Q: What does PBEsol ΔSCF on r2SCAN+rVV10 geometries give for an N atom (in C2H6N; bonded to 2 C, and to Si of the surface) of reacted SiMe2(NMe2)2 (split into C4H12NSi (on Ge and Si) and C2H6N (on Si)) on (100)-oriented Si₀.₅Ge₀.₅ with a bare surface (tilted dimers, p(2×2) superstructure) (adsorbed at an areal density of 0.82/nm²) (remark: not checked against measurements; one random arrangement of the alloy; other products may be lower)?
A: The core-level N 1s binding-energy shift (relative to N bonded to 2 C and Si in gaseous SiMe2(NMe2)2) is -0.53 eV.

Q: What does ωB97M-V//PBE0-D3(BJ) give for the gas-phase reaction SiH3(OPh) → SiH2 + phenol (remark: not checked against measurements)?
A: The activation enthalpy at 298 K (one step) is 324.2 kJ/mol, the Gibbs energy of activation at 298 K and 1 bar (one step) is 322 kJ/mol, the Gibbs energy of activation at 500 K and 1 bar (one step) is 320 kJ/mol and the Gibbs energy of activation at 700 K and 1 bar (one step) is 318 kJ/mol.

Task: estimate the HISS result for a C dangling bond (backed by three Si, a C adatom on the hollow site) near the interface of SiO2 on the polar faces of 4H-SiC (model 4) (0.5 Å into the amorphous SiO2 from interface 1, the Si face, (0001), of 4H-SiC against SiO2, total charge 0, reaction: C• + H2 → C-H + H) (remark: one path at one site in one model; the released atom ends up bonded, not free; the same calculation in HSE06 missed its lab check).
Answer: energy of the initial state relative to the neutral dangling bond alone and H2 in the gas 0.08 eV, energy of the transition state relative to the neutral dangling bond alone and H2 in the gas 0.59 eV, energy of the final state relative to the neutral dangling bond alone and H2 in the gas -2.46 eV and reaction energy from separated reactants to separated products -0.16 eV

Task: estimate the LAK on r2SCAN geometries result for a Zn atom (bonded to 5 O; 3.80 Å from the defect) at an O vacancy (charge 0; the missing O was bonded to 3 In and 1 Ga; nearest metals In at 2.0 Å, In at 2.1 Å, In at 2.3 Å, Ga at 2.6 Å and In at 3.5 Å) in In-Ga-Zn oxide (amorphous, 5:1:3 metal atomic ratio) (remark: such values missed their lab check; a learned potential made the glass; it may ionize in a larger cell).
Answer: quadrupole coupling C_Q of ⁶⁷Zn -8.4 MHz

Q: What does HSE06 hybrid DFT give for Mg on Zn's site in ZnTe (space group F-43m) (with the pure elements as reservoirs) (remark: not checked against measurements)?
A: The formation energy with Fermi level in mid gap is -0.63 eV, the most stable charge with Fermi level in mid gap is 0.00 e and the formation energy with Fermi level at valence band top (charge 0) is -0.63 eV.

Task: estimate the optB88-vdW//r2SCAN+rVV10 result for the reaction Ru(C6H6)(chd) → C12H13Ru* + H* (by C-H scission; Ru(C6H6)(chd) = (benzene)(1,3-cyclohexadiene)ruthenium) at a full inhibitor layer of acetylacetone (enol) (bound by Hacac → C5H7O2* + ½ H2; 2.5 per nm²), less one molecule per cell, on bare ruthenium(0001) (1.57 nm² of surface per supercell) (remark: not checked against measurements; a spectator ligand has slipped on or left its metal).
Answer: transition-state energy (relative to the separated reactants) 0.04 eV, activation barrier (from the adsorbed state) 1.03 eV and shift of the transition-state energy by the inhibitor (inhibited less uninhibited surface, each at its best site) 2.50 eV

Q: What does LAK ΔSCF on r2SCAN geometries give for an In atom (neighbours O at 2.08, 2.11, 2.13, 2.16 and 2.18 Å; nearest metal Zn at 3.06 Å) in amorphous InGaZnO4 (cooled at 270 K/ps) (defect-free, quenched sample 4) (remark: not checked against measurements; a learned potential made the glass)?
A: The core-level In 3d binding-energy shift (relative to its element's mean in the defect-free film) is 0.17 eV.

Q: What does ωB97M-V/C-PCM//B3LYP-D4 with no outer waters and a literature proton hydration energy give for the loss of H⁺ and 2 H₂O from [MnCl₂(H₂O)₄] to form [MnCl₂(OH)(H₂O)]⁻ in water (remark: the same calculation in ωB97M-V/SMD missed its lab check)?
A: The pKa at 25 °C is 11.3.